Compound  Space group  Case  Functional  Remark  Static dielectric constant  expt.
ilmenite-type ZnTiO$_3$  -  -  PBEsol  -  26.0  static permittivity = 19 (microwave dielectric resonator)
ordered KTe$_{0.5}$S$_{1.5}$  Cc  -  r2SCAN  -  6.6  -
NaLiRaSnSe$_4$  I$\bar{4}$  +3.6% uniaxial strain along [001]  PBEsol  -  10.7  -
In$_2$Al$_5$P$_3$As$_4$  R3m  -  PBEsol  -  12.0  -
SrTiSi2O7  Cmcm  -0.75% uniaxial strain along [001]  PBEsol  -  10.8  -
ordered Ba$_{0.5}$Sr$_{0.5}$LaSe$_3$  Cm  -  PBEsol  -  12.9  -
MgZn$_2$F$_6$  P$\bar{3}$1m  at 16 GPa  PBEsol  -  7.5  -
CuAuAl$_2$O$_4$  P$\bar{6}$m2  1 + 1 superlattice  PBEsol  -  11.4  -
B$_2$Al$_4$P$_5$As  P3m1  -  r2SCAN  doubtful  10.1  -
Ba$_2$V$_2$O$_7$  C2/m  -  r2SCAN+D3(BJ)  -  9.5  Ba2V2O7 (P-1): static permittivity = 7 (ceramic, microwave frequency)
Mg2CdZnO4  P-4m2  +0.5% uniaxial strain along [001]  r2SCAN  -  7.5  -
CsNaOsO$_4$  I$\bar{4}$  -1.5% biaxial strain in the (100) plane, other dimensions held  r2SCAN  -  4.3  -
NaBiS$_2$  R$\bar{3}$m  -  r2SCAN  -  49.9  -
YHOSe  P21/m  -  PBEsol  -  13.7  -
FrBe2BO3F2  R32  -  r2SCAN  -  5.1  -
Cs2BaCd2Se4  C2/m  +1.2% uniaxial strain along [100]  r2SCAN  -  9.9  -
Be3ZnS2Se2  R3m  -4.5% biaxial strain in the (0001) plane  r2SCAN  -  7.7  -
Li₂Al₂SeS₃  C2, #5  -  PBEsol  -  7.1  -
SrCaSn2Te3S  Pm  -  r2SCAN  doubtful  25.6  -
ordered Ba$_{0.25}$Sr$_{0.5}$Ca$_{0.25}$Te  P2/m  +0.5% biaxial strain in the (100) plane  PBEsol  -  13.0  -
AgMg2GaS4  I-42m  -  PBEsol  -  8.0  -
Sc2GeMoO8  I-4  -  PBEsol  -  23.1  -
2H delafossite AgAlO$_2$  -  +2% uniaxial strain along [0001]  r2SCAN  -  10.3  -
ZnAlGaSe$_2$STe  P1  -  PBEsol  -  10.4  -